{"formula": "Ga2NP", "sg": "P3m1", "case": "under biaxial strain of +3% in the (0001) plane, other dimensions fixed", "xc": "r²SCAN+rVV10", "remark": "doubtful: it includes the strain energy of another functional's geometry", "energy difference ΔE with respect to the unstrained lattice [meV atom⁻¹]": 46.09}
{"formula": "Ba2TiSnO6", "sg": "Pmm2", "case": "+1.6% uniaxial strain along [001], other dimensions held", "xc": "rigid-ion Morse (force field)", "remark": "doubtful", "energy difference ΔE with respect to the unstrained lattice [meV atom⁻¹]": 2.513, "uniaxial normal stress (compression negative) [GPa]": 3.639}